Within r²SCAN, Si on C's site near the interface of nitrided SiO2 on the polar faces of 4H-SiC (3.1 Å into the 4H-SiC from interface 2, the C face, (000-1), of 4H-SiC against nitrided SiO2, at a site bonded to 4 Si) (remark: one site in one model; not converged with the cell's size; a broken-symmetry spin state; the same calculation in HSE06 missed its lab check) is found to have an effective electron correlation energy, U_eff, of the defect in charge state +1 of 0.32 eV.